Mg2Rh intermetallic, (110)-oriented film, thickness ≈ 11 Å, In substituted for the outermost Mg by r2SCAN => D(E) averaged from about 0.2 eV below to about 0.2 eV above E_F 0.476 states/eV per atom